Q: What does PBEsol on HSE06 geometries give for Cl on O's site next to Ga on Zr's site in monoclinic ZrO2 (P21/c) (charge -1, spin 1/2, on the O site with 3 Zr at a mean 2.09 Å, about C1 symmetry, nucleus: Zr with 7 O at 2.03 to 2.32 Å, 3.97 Å from the atom with the most spin) (remark: not checked against measurements; this charge is never the stable one)?
A: The C_Q(⁹¹Zr) is -30.7 MHz.

Task: estimate the PBEsol on HSE06 geometries result for the Sc_{Hf}-Sr_{Hf} associate in hafnium zirconate (HfZrO4) (Pc) (polar orthorhombic phase, Hf and Zr in alternate (001) planes, charge 0, spin 1/2, about C1 symmetry, nucleus: Zr with 7 O at 2.02 to 2.32 Å, 2.12 Å from the atom with the most spin) (remark: a lower, rearranged state exists).
Answer: C_Q(⁹¹Zr) -21.7 MHz and net unpaired spin inside the atomic Voronoi polyhedron -0.008 electrons